{"compound": "V12ZnSr3O32", "space_group": "Cm, monoclinic", "method": "HSE06", "mass per unit volume [g cm⁻³]": 3.65, "decomposition energy (negative if stable) [meV atom⁻¹]": 19}
{"compound": "TiSc3O6", "space_group": "R-3, rhombohedral", "system": "(21-31) slab", "method": "r²SCAN+rVV10", "remark": "may be polar", "surface energy σ [J/m²]": 1.55}
{"compound": "LiAu31S16", "space_group": "R-3m", "system": "no spin", "method": "B3LYP", "cell volume per atom [Å³/atom]": 26.3}
{"compound": "Sn2Ag2Ba", "space_group": "I4/mmm, tetragonal", "method": "r²SCAN", "net spin moment [Bohr magnetons per atom]": 0.00}
{"compound": "KSbTe2", "space_group": "R-3m, rhombohedral", "method": "HSE06", "calculated energy gap [eV]": 1.21}
{"compound": "PtW", "space_group": "P4/mmm, tetragonal", "method": "r²SCAN", "cell volume per atom [Å³/atom]": 15.3}
{"compound": "Ni8GaAs2", "space_group": "Immm", "method": "r²SCAN+rVV10", "cell volume per atom [Å³/atom]": 11.5}
{"compound": "Co24Fe7Nb", "space_group": "Pm-3m, cubic", "method": "r²SCAN", "B_0 [GPa]": 203}
{"compound": "Cr3IrN", "space_group": "Pm-3m", "method": "r²SCAN", "heat of formation [eV atom⁻¹]": -0.36}
{"compound": "HgPd", "space_group": "P213, cubic", "method": "r²SCAN, harmonic", "lowest Γ-point optical phonon frequency (r2SCAN, negative if imaginary) [cm^-1]": 36, "r2SCAN wavenumber of the highest optical mode at Γ excluding the non-analytical term [cm^-1]": 155, "ω_min at cell-doubling q-points (r2SCAN, negative if imaginary) [cm^-1]": 19, "softest unstable phonon frequency calculated with the r2SCAN functional (negative, or 0 if there is none) [cm^-1]": 0, "maximum phonon frequency (r2SCAN) [cm^-1]": 158, "average phonon frequency (r2SCAN) [cm^-1]": 93}
{"compound": "orthorhombic Cr2Mo3O12", "space_group": "Pbcn", "system": "neutral Mo vacancy, Mo-rich", "method": "r²SCAN+U", "formation energy E_f [eV]": 10.77}
{"compound": "Zn2GeSe4", "space_group": "I-42m", "system": "(001) surface, slab: large", "method": "the study of adsorption in HSE06+D4 (starting from r²SCAN's structures)", "CO adsorption energy (HSE06+D4) [eV]": -0.34}
{"compound": "tetragonal calcium titanate", "space_group": "I4/mcm, tetragonal", "method": "r²SCAN+rVV10", "net spin moment [Bohr magnetons per atom]": 0.00}
{"compound": "Ir2HfCa", "space_group": "Fm-3m, cubic", "system": "(111) slab", "method": "r²SCAN", "work function φ [eV]": 2.77}
{"compound": "Cu4Pd3Mn", "space_group": "Immm, orthorhombic", "system": "(010) slab", "method": "r²SCAN", "surface energy σ [J/m²]": 1.70}
{"compound": "MgCl6", "space_group": "P-1, triclinic", "system": "(010) slab", "method": "r²SCAN+rVV10", "surface energy σ [J/m²]": 0.11}
{"compound": "Bi2TlCa3", "space_group": "Immm, orthorhombic", "method": "a learned potential, quasi-harmonic to first order, on a structure that the potential relaxed and DFT didn't", "average linear thermal expansion coefficient at room temperature (machine-learning potential) [×10⁻⁶ K⁻¹]": 21.5, "thermodynamic Grüneisen parameter at room temperature computed with a machine-learned interatomic potential": 1.91, "MLIP-predicted isochoric thermal pressure coefficient at room temperature [MPa/K]": 2.49, "MLIP-predicted coefficient of thermal expansion α_a at room temperature [×10⁻⁶ K⁻¹]": 9.7, "coefficient of thermal expansion in the b direction at room temperature calculated with a machine learning interatomic potential [×10⁻⁶ K⁻¹]": 23.6, "MLIP-predicted c-axis CTE at room temperature [×10⁻⁶ K⁻¹]": 31.1}
{"compound": "RbNaTiO3", "space_group": "C2/c", "method": "r²SCAN", "net spin moment [Bohr magnetons per atom]": 0.00}
{"compound": "InDy2Te", "space_group": "Cmcm, orthorhombic", "method": "r²SCAN", "shear elastic modulus [GPa]": 37, "E [GPa]": 93}
{"compound": "Sn3HgSbAs", "space_group": "P21/m, monoclinic", "method": "r²SCAN+rVV10", "heat of formation [eV atom⁻¹]": 0.03}
{"compound": "Ag7Ir3", "space_group": "Cmmm, orthorhombic", "method": "r²SCAN", "net spin moment [Bohr magnetons per atom]": 0.00}
{"compound": "NiNb4Si", "space_group": "P4/mcc, tetragonal", "system": "(210) slab, spin-restricted", "method": "r²SCAN", "surface energy σ [J/m²]": 2.80}
{"compound": "Al3Co5", "space_group": "Cmmm, orthorhombic", "method": "r²SCAN", "shear elastic modulus [GPa]": 115, "E [GPa]": 287}
{"compound": "CaGe2B2O8", "space_group": "Pnma, orthorhombic", "method": "r²SCAN", "net spin moment [Bohr magnetons per atom]": 0.00}